DFT results

| Compound | Space group | Theory | Result |
|---|---|---|---|
| HfPbO3 | Pbam | DFT-r2SCAN | Hf-site Vzz -5.49 ×10²¹ V/m²; ηQ(Hf) 0.56; magnitude of e²qQ/h at the Hf site 447 MHz; highest nuclear quadrupole resonance frequency of hafnium 92.7 MHz |
| Au5BaSi2 | Pnma | DFT-r2SCAN | Ba-site Vzz -1.87 ×10²¹ V/m²; ηQ(Ba) 0.06; magnitude of e²qQ/h at the Ba site 10.7 MHz; highest nuclear quadrupole resonance frequency of barium 5.35 MHz |